{"compound": "RaLaAlO4 (radium lanthanum aluminum oxide)", "space_group": "No. 19", "method": "r2SCAN+U ΔSCF, scaled to measurement", "estimated E_abs (Ce³⁺, lowest 4f→5d) [eV]": 3.28}
{"compound": "Ba6Si2O", "space_group": "No. 14", "method": "r2SCAN", "net spin moment [μB per atom]": 0.00}
{"compound": "NaBiS2", "space_group": "R-3m", "method": "r2SCAN", "shear modulus [GPa]": 28, "Young's modulus of elasticity [GPa]": 69}
{"compound": "calcite LuBO3(10-14) slab", "space_group": "No. 167", "method": "r2SCAN+rVV10", "E_surf [J/m2]": 1.17}
{"compound": "NaSrBr3 (sodium strontium bromide)", "space_group": "No. 63", "method": "r2SCAN", "net spin moment [μB per atom]": 0.00}
{"compound": "InTe (indium telluride)", "space_group": "No. 139", "method": "r2SCAN+rVV10", "formation energy per atom [eV/atom]": -0.38, "experimental value": "InTe (I4/mcm): formation enthalpy -17.2 kcal/mol, or -0.373 eV/atom (298 K)"}
{"compound": "C3AsN3F8", "space_group": "No. 15", "method": "r2SCAN+rVV10", "formation energy per atom [eV/atom]": -1.36}
{"compound": "Nd2Zr2O7 (neodymium zirconium oxide)", "space_group": "No. 227", "method": "r2SCAN+rVV10", "remark": "4f moments left out", "net spin moment [μB per atom]": 0.00}